According to PBEsol+DMFT, hexagonal VCo7 in P-6m2, no. 187 has a largest lasting moment of a d shell in the paramagnet of 0.629 μB and a largest instantaneous moment of a d shell of 1.885 μB.